{"formula": "hydrogen interstitial defect in a-In-Sn-O, In/Sn = 9/1", "case": "q = -1, hydroxyl site: O coordinated by In (2.10 Å), In (2.15 Å), next O 1.68 Å away from H", "xc": "r²SCAN", "remark": "a learned potential made the glass; this method's wavenumbers just missed their lab check", "harmonic O-H stretch wavenumber [cm-1]": 3210, "O-H bond length [Å]": 0.990, "Bader charge of H [e]": 0.62}
{"formula": "hydrogen interstitial defect in a-In-Ti-O, In/Ti = 5/1", "case": "+1 charge, hydroxyl H on an O linked to In at 2.15, 2.21, 2.32 Å, next O at 1.5 Å from H", "xc": "r²SCAN", "remark": "a learned potential made the glass; this method's wavenumbers just missed their lab check", "harmonic O-H stretch wavenumber [cm-1]": 2528, "O-H bond length [Å]": 1.025, "Bader charge of H [e]": 0.62}